According to HISS, a Ga vacancy plus added H near the amorphous SiO2/amorphous InGaZnO4 interface (2.6 Å into the amorphous InGaZnO4 from interface 1) (remark: one site in one model; the defect moves or rebonds away from this site; includes a wider rearrangement of the stack; an unsure charge correction; not checked against measurements) has a binding energy (positive if bound) relative to a free H atom (charge +3 before and after) of 5.55 eV and a binding energy (positive if bound) relative to a free H atom (Fermi level at the VBM of amorphous InGaZnO4) of 5.55 eV. According to HISS, an O vacancy with added H near the interface of amorphous Al2O3 on amorphous InGaZnO4 (1.6 Å into the amorphous InGaZnO4 from interface 2) (remark: one site in one model; not checked against measurements) has a binding energy (positive if bound) relative to a free H atom (Fermi level at the CBM of amorphous InGaZnO4) of 2.56 eV. According to HSE06, an O vacancy with added H near the interface of amorphous Al2O3 on amorphous InGa3Zn2O8 (1.1 Å into the amorphous InGa3Zn2O8 from interface 1) (remark: one site in one model; a lower structure may be missing; the passivant doesn't stay bonded at the defect; includes a wider rearrangement of the stack; an unsure charge correction; not checked against measurements) has a binding energy (positive if bound) relative to a free H atom (Fermi level at the VBM of amorphous InGa3Zn2O8) of 5.88 eV, a binding energy (positive if bound) relative to a free H atom (Fermi level at mid-gap of amorphous InGa3Zn2O8) of 4.45 eV and a binding energy (positive if bound) relative to a free H atom (Fermi level at the CBM of amorphous InGa3Zn2O8) of 3.02 eV. According to HSE06, O-deficient site (V_O) with added H close to the a-Al2O3/a-InGaZn4O7 interface (0.1 Å into the amorphous Al2O3 from interface 1) (remark: one site in one model; a nearby site is lower; a lower state of another sort isn't counted; a lower structure may be missing; the passivant doesn't stay bonded at the defect; includes a wider rearrangement of the stack; its depth differs with its charge; not checked against measurements) has a binding energy (positive if bound) relative to a free H atom (charge +2 before and after) of 0.62 eV. At the r2SCAN level, Ti on Zn's site with added H near the interface of amorphous HfO2 on amorphous InGaZn4O7 (2.0 Å into the amorphous InGaZn4O7 from interface 1) (remark: one site in one model; an unsure charge correction; not checked against measurements) shows a binding energy (positive if bound) relative to a free H atom (Fermi level at the VBM of amorphous InGaZn4O7) of 4.49 eV, a binding energy (positive if bound) relative to a free H atom (Fermi level at mid-gap of amorphous InGaZn4O7) of 3.83 eV and a binding energy (positive if bound) relative to a free H atom (Fermi level at the CBM of amorphous InGaZn4O7) of 3.17 eV. According to r2SCAN, an O vacancy with added H near the interface of SiO2 on the polar faces of 4H-SiC (0.9 Å into the amorphous SiO2 from interface 1, the Si face, (0001), of 4H-SiC against SiO2) (remark: one site in one model; the passivant doesn't stay bonded at the defect; not checked against measurements) has a binding energy (positive if bound) relative to a free H atom (charge +2 before and after) of 1.62 eV, a binding energy (positive if bound) relative to a free H atom (charge 0 before and after) of 2.31 eV, a binding energy (positive if bound) relative to a free H atom (Fermi level at mid-gap of 4H-SiC) of 2.31 eV and a binding energy (positive if bound) relative to a free H atom (Fermi level at the CBM of 4H-SiC) of 2.74 eV. At the HISS level, an N dangling bond (back-bonded to two Si atoms) with added H near the Si3N4/Si(001) interface (0.7 Å into the Si from interface 1) (remark: one site in one model; a lower structure may be missing; the same calculation in HSE06 missed its lab check) shows a binding energy (positive if bound) relative to a free H atom (Fermi level at mid-gap of Si) of 3.84 eV and a binding energy (positive if bound) relative to a free H atom (Fermi level at the CBM of Si) of 3.14 eV. According to HISS, O-deficient site (V_O) with added H close to the a-HfO2/a-InGaZnO4 interface (1.0 Å into the amorphous InGaZnO4 from interface 1) (remark: one site in one model; not checked against measurements) has a binding energy (positive if bound) relative to a free H atom (charge 0 before and after) of 1.80 eV.